DFT results

According to DFT (PBEsol), monoclinic NiP2 (C2/c) has a transverse speed of sound in a polycrystal of 3.897 km/s and an elastic Debye temperature of 532.1 K.
At the PET-MAD-S 1.6 (machine-learned potential) level, V5Cu (Cmmm, No. 65) shows a bulk modulus of 162 GPa.
According to DFT (PBEsol), TiAuAl (F-43m) has a shear modulus (Hill average) of 58.25 GPa, a Young's modulus (Hill average) of 152.1 GPa, an elastic constant C11 of 185.4 GPa, an elastic constant C12 of 102.9 GPa and an elastic constant C44 of 73.41 GPa.
At the r²SCAN+D3(BJ) level, Hf2SnS3Se3 (P3m1, No. 156) (+1.5% biaxial strain in the (0001) plane) shows a strain normal to the (0001) plane of -0.835 %.